First-principles data

Within ωB97M(2)//PBE0-D3(BJ), the gas-phase reaction PbMe4 → PbMe3 + Me is found to have a bond dissociation enthalpy, ΔH_298 of 245.6 kJ/mol.
Within rev-vdW-DF2, the Zn_Ti defect 4.0 Å beneath the Al-terminated (110) surface of Al$_3$Ti is found to have a Zn height above the topmost atoms of the clean surface of -3.72 Å, an off-centre displacement of the zinc atom of 0.31 Å, a shortest Zn–Al distance of 2.72 Å, a Zn Bader charge of -0.53 e and a maximal displacement magnitude among host atoms of 0.26 Å.
Within ωB97M-V//ωB97X-D3(BJ), the gas-phase dissociative ionization e⁻ + BMeBr2 → BBr2⁺ + CH3 + 2 e⁻ (remark: not checked against measurements) is found to have a 0 K thermochemical limit for the reaction of 11.58 eV.
Within ωB97M-V/SMD//B3LYP-D4, the first intermediate in the aqueous cleavage of the Ge-O bond of GeF3-OGe(OH)3 (a cluster model of GeO2) by H3PO4 (3 further explicit waters, etchant at 1 mol/L, associative path; at this point: adduct) is found to have a Ge–O(leaving group) Wiberg bond index of 0.74, an IAO charge on the central Ge atom of 1.89 e and an IAO charge on the leaving O of -0.93 e.
Hf on Al's site in ScAl7N8 [Cm] (an ordered alloy, on the 2a site with 4 N neighbours at a mean 1.91 Å) was studied in HSE, where its shortest Hf–N separation, defect charge +1 equals 2.03 Å, its off-center distance of the Hf dopant, charge state +1 equals 0.05 Å, its shortest Hf–N separation, defect charge 0 equals 2.06 Å, its off-center distance of the Hf dopant, charge state 0 equals 0.19 Å, its shortest Hf–N separation, defect charge -1 equals 2.07 Å and its off-center distance of the Hf dopant, charge state -1 equals 0.31 Å.
An O atom (bonded to 2 In, 1 Ga and 1 Zn; 2.59 Å from the defect) at interstitial H (charge -1; as H on metal; nearest metals In at 1.9 Å, In at 2.0 Å, Ga at 2.8 Å, Ga at 3.0 Å and In at 3.1 Å) in amorphous mixed oxide of indium, gallium and zinc in the atomic proportions 10:1:1 was studied in r²SCAN (remark: not checked against measurements; a learned potential made the glass; usually not the lowest form at this charge; without the cell's charged background, about 0.2 eV higher per unit of positive charge; with the core hole its sign may differ), where its initial-state O 1s core-level binding energy shift relative to the O average in the defect-free film equals -0.09 eV and its defect-induced initial-state shift in the O 1s binding energy of the same atom equals -0.03 eV.
the splitting of surface-bound CH$_3$CHCH$_2$ into surface-bound CH$_3$CHCH and one hydrogen adatom on the molybdenum/silicon-terminated (110) face of tetragonal MoSi$_2$ was studied in harmonic transition-state theory on r2SCAN+rVV10//rev-vdW-DF2 (remark: the same calculation in rev-vdW-DF2 missed its lab check on barriers), where its log10 of the rate constant of the forward reaction in s⁻¹ at 200 °C equals 7.4, its log10 of the rate constant of the forward reaction in s⁻¹ at 300 °C equals 8.4, its log10 of the rate constant of the forward reaction in s⁻¹ at 400 °C equals 9.2, its 300 °C reverse rate constant per site at unit coverages, log10(k/s⁻¹) equals 9.8 and its log10 of the reactive sticking probability at 300 °C equals 0.0.
The etch reaction HfF4(s) + CH3CN(g) → HfF4(CH3CN)(g) of HfF$_4$ bulk [C2/c] was studied in r2SCAN+rVV10, where its overall reaction energy per atom removed equals 1.87 eV.
a shorted capacitor of polar (Pca21) Hf0.5Zr0.5O2 (001) between Co-ended CoSi2(001) electrodes (8 cation planes thick, ordered alloy, fluorite-type CoSi2 strained to fit the film, abrupt single-domain model, polarization counted from cubic fluorite, polarized from bottom to top, with one O vacancy in the outermost layer at the top interface, one per 53 Å², neutral cell, planes counted from the interface that the polarization points away from) was studied in r2SCAN+rVV10 (remark: not checked against measurements; the electrode is strained by up to 5.1%), where its local density of states at the Fermi energy in cation plane 7 equals 0.018 per eV per cation and its local density of states at the Fermi energy in cation plane 8 equals 0.19 per eV per cation.
Within r2SCAN+rVV10, the reaction BH3(g) → BH2* + H* (dissociative adsorption) at the two atoms of one dimer (bare Si and bare Si) on clean Si(001)-2×1 with a single Ge atom at the nearest non-bonded equivalent surface site (2.36 nm² simulation cell) (remark: this method missed its lab check on barriers) is found to have an activation barrier from the adsorbed state of 0.08 eV, a TS energy vs. separated reactants of -2.10 eV and a backward reaction barrier of 0.03 eV.
Within r2SCAN+rVV10, an unsupported 10-cation-layer slab model of the rutile (P42/mnm) TiO$_2$ (001) surface (2×2 cell, with 2 × (O replaced by 2 F) on each face per 84 Å² cell) (remark: not checked against measurements) is found to have a surface energy γ (mean of both faces, relative to the crystal and free HF and H2O at 0 K) of 0.8 J/m2, an energy of the exchange reaction between the bare film and HF, evolving H$_2$O, per O replaced by 2 F (negative if exothermic) of -2.338 eV, an absolute electrostatic potential energy difference between the vacuum regions on either side of the slab of 0.01 eV and an ionization potential change ΔI compared with the bare slab (bulk valence band top to vacuum level, both faces averaged) of 1.63 eV.
Within r2SCAN+rVV10//rev-vdW-DF2, the reaction chd* → cyclo[CH2CHCHCHCHCH]* + H* on Ru(0001) precovered with 1.9 (EtCp) per nm² (1.59 nm² cell, chd: 1,3-cyclohexadiene) (remark: the same calculation in rev-vdW-DF2 missed its lab check on clean surfaces' barriers; the clean surface's cell may differ in width) is found to have a change in apparent activation energy relative to the clean surface, both measured from the gas phase of 0.67 eV.
the reaction CCHC* → CHC* + C* on Si-terminated HfSi(210) (axes b < c < a) was studied in harmonic transition-state theory on rev-vdW-DF2 (remark: this method missed its lab check on barriers; the surface itself rearranges), where its 300 °C reverse rate constant per site at unit coverages, log10(k/s⁻¹) equals 4.8.
Within r²SCAN, the point defect Ta$_{\mathrm{Al}}$ in nickel monoaluminide [Pm-3m] (remark: not checked against measurements) is found to have a dissolution energy of Ta with elemental bulk Ta and Al as reference states of 1.38 eV.
La$_7$Rh$_3$ [P6$_3$mc] (after r2SCAN structural relaxation) was studied in r²SCAN, where its mean Fermi velocity v$_F$ equals 2.20 ×10⁵ m/s.
Within HSE, In on Si's site in 4H-SiC [P63mc] (on the hexagonal site of Si, net spin 1 μB at charge 0 and 0 μB at charge -1) (remark: such values missed their lab check) is found to have a ΔE$_{rel}$ at q = 0, initial geometry q = -1 of 0.23 eV, a dimensionless Huang–Rhys coupling constant S for the defect relaxing in charge state 0 from its charge -1 geometry of 3.5, an effective phonon energy ħΩ in charge state 0, along the 0/-1 configuration coordinate of 53 meV, a ΔE$_{rel}$ at q = -1, initial geometry q = 0 of 0.31 eV, a dimensionless Huang–Rhys coupling constant S for the defect relaxing in charge state -1 from its charge 0 geometry of 4.3 and an effective phonon energy ħΩ in charge state -1, along the 0/-1 configuration coordinate of 62 meV.